| Formula | Symmetry | Case | Functional | Remark | Result |
|---|---|---|---|---|---|
| Ca2LaTaO6 | R-3 | - | HSE06 | - | calculated widest gap near the Fermi level 5.376 eV; calculated gap between filled and empty levels 5.376 eV |
| Sc4GeTe4 | C2/m | I at the Te position (ITe) (4-fold site), substitution level 1/24 | PBEsol | - | substitution energy -0.51 eV |
| Cd3Hg2ZnTe6 | P1 | Bi at the Te position (BiTe) (site 6 of 6), substitution level 1/18 | HSE06 | - | calculated widest gap near the Fermi level 0.664 eV; calculated gap between filled and empty levels 0.000 eV |
| RaPdO2 | Cmcm | P at the O position (PO), substitution level 1/16 | r2SCAN+D3(BJ) | doubtful: it includes the strain energy of another functional's geometry | substitution energy 3.19 eV |
| K2CaSn2S4 | C2/m | (010) facet, slab thickness = 8.1 Å | HSE06 | - | mean distance to the nearest neighbour 2.624 Å; distance between the film's outermost nuclei 6.098 Å; shortest distance between two atoms 2.372 Å |
| CoPtGeSi | Pmc21 | Fe at the Co position (FeCo), substitution level 1/8 | HSE06 | - | density of states within about 0.4 eV of the Fermi level 0.138 states/eV per atom |
| BaAs2P | C2/m | (001) facet, slab thickness = 9.0 Å | HSE06 | - | surface energy 0.49 J/m2 |
| Cu7GaAl4 | P-1 | neutral Ga on the Al site (GaAl) (next to 4 Al and 8 Cu), periodic cell with 24 atoms | HISS | - | density of states within about 0.4 eV of the Fermi level 0.172 states/eV per atom |
| ordered Tl2S0.5Se0.5 | C2/m | (010) facet, slab thickness = 6.5 Å | r2SCAN | - | ionization potential 4.24 eV |
| SrLa2Cu3Ag3 | P-62m | - | AM05 | doubtful: it includes the strain energy of another functional's geometry | energy of mixing from SrLa2Cu6 and SrLa2Ag6 in the P6/mmm structure 19.75 meV/atom |
| Pb3SSeTe | C2/m | (110) facet, slab thickness = 12.4 Å | HSE06 | - | ionization potential 4.93 eV |
| RuCo2Al | Fm-3m | (110) surface, 6.1 Å film | TASK | doubtful | work function 4.46 eV |